DFT results

| formula | case | method | remark | equilibrium trap charge state with EF at Ev of a-InGaZnO₄ [e] | charge state of lowest formation energy at the conduction band minimum of amorphous InGaZnO₄ [e] |
|---|---|---|---|---|---|
| O vacancy decorated with 2 H atoms near the amorphous Al₂O₃/amorphous InGaZnO₄ interface | 1.2 Å from interface 1 on the amorphous Al₂O₃ side | HSE06 | one site in one model; shallow levels aren't counted; the passivant doesn't stay bonded at the defect; includes a wider rearrangement of the stack; its depth differs with its charge | 4 | 2 |
| Fe on Ga's site with added H near the interface of amorphous SiO2 on amorphous InGaZnO4 (model 2) | 4.1 Å into the amorphous InGaZnO4 from interface 1 | HSE06 | one site in one model; shallow levels aren't counted | 2 | 1 |